DFT results

Task: estimate the r2SCAN+rVV10 result for anatase TiO₂ co-doped with 4 In and 4 Sb on Ti sites per 8 formula units (lowest arrangement found, stress-free, space group I-4m2) (remark: not checked against measurements).
Answer: average length of the bonds to antimony 1.987 Å, effective coordination number (ECoN) of Sb 6, average length of the bonds to indium 2.131 Å and effective coordination number (ECoN) of In 5.6

Q: What does r2SCAN+rVV10 give for anatase TiO₂ co-doped with 2 Ga and 2 Sb on Ti sites per 8 formula units (lowest arrangement found, stress-free, space group P2) (remark: not checked against measurements)?
A: The average length of the bonds to antimony is 1.973 Å, the effective coordination number (ECoN) of Sb is 6, the average length of the bonds to titanium is 1.947 Å, the effective coordination number (ECoN) of Ti is 5.9, the average length of the bonds to gallium is 1.986 Å and the effective coordination number (ECoN) of Ga is 6.

Task: estimate the r2SCAN+rVV10 result for anatase TiO₂ co-doped with 4 Sc and 4 Sb on Ti sites per 8 formula units (lowest arrangement found, stress-free, space group I-4m2) (remark: not checked against measurements).
Answer: average length of the bonds to antimony 1.981 Å, effective coordination number (ECoN) of Sb 6, average length of the bonds to scandium 2.094 Å and effective coordination number (ECoN) of Sc 5.8